Formula	Symmetry	Case	Functional	Remark	Result
monoclinic Ba2Mg6In	C2/m	(100) face, 10.6 Å thick	r2SCAN meta-GGA	doubtful	near-Fermi-level density of states (DOS, window half-width ≈ 0.2 eV) 0.701 states/eV per atom
tetragonal YZrAs	I4/mmm	-	DFT (PBEsol)	-	near-Fermi-level density of states (DOS, window half-width ≈ 0.2 eV) 0.812 states/eV per atom; Hill shear modulus 56.37 GPa; E_Hill 142.5 GPa; C11 151.3 GPa; C12 98.98 GPa; C13 50.11 GPa
ZrGaSe	P4/nmm	(100) surface, 5.5 Å film	HISS	-	near-Fermi-level density of states (DOS, window half-width ≈ 0.2 eV) 0.256 states/eV per atom
CoPt2Cu	I4/mmm	(100) surface, 5.7 Å film	r2SCAN meta-GGA	-	near-Fermi-level density of states (DOS, window half-width ≈ 0.2 eV) 0.810 states/eV per atom; spin polarisation near the Fermi level -45.15 %; largest single-site spin moment (m_max) 2.331 μ_B
tetragonal AuHf	P4/nmm	(001) face, 6.3 Å thick	rMS-RPBEl	-	near-Fermi-level density of states (DOS, window half-width ≈ 0.2 eV) 1.942 states/eV per atom
monoclinic Hf2TiC2	C2/m	(010) face, 9.2 Å thick	HSE06 hybrid DFT	-	near-Fermi-level density of states (DOS, window half-width ≈ 0.2 eV) 0.228 states/eV per atom
monoclinic ordered In0.5Ga0.5Bi	C2/m	-	r2SCAN meta-GGA	-	near-Fermi-level density of states (DOS, window half-width ≈ 0.2 eV) 0.411 states/eV per atom
BaRhGe3	I4mm	(100) surface, 6.8 Å film	DFT (PBEsol)	-	near-Fermi-level density of states (DOS, window half-width ≈ 0.2 eV) 0.501 states/eV per atom
rhombohedral Mn2Fe2Co	R3m	-	DFT (PBEsol)	-	near-Fermi-level density of states (DOS, window half-width ≈ 0.2 eV) 1.544 states/eV per atom; Hill shear modulus 167.9 GPa; E_Hill 426.7 GPa; C11 572.9 GPa; C12 211.6 GPa; C13 146.9 GPa
orthorhombic CaPtAl	Pbcm	(010) face, 3.8 Å thick	rev-vdW-DF2	-	near-Fermi-level density of states (DOS, window half-width ≈ 0.2 eV) 0.650 states/eV per atom
SrMgPd4Sn2	R-3m	(11-20) surface, 4.5 Å film	HSE12s	doubtful	near-Fermi-level density of states (DOS, window half-width ≈ 0.2 eV) 0.408 states/eV per atom
orthorhombic Ir3Co	Imm2	(100) face, 6.7 Å thick	HSE06 hybrid DFT	-	near-Fermi-level density of states (DOS, window half-width ≈ 0.2 eV) 0.451 states/eV per atom; spin polarisation near the Fermi level -13.25 %; largest single-site spin moment (m_max) 2.478 μ_B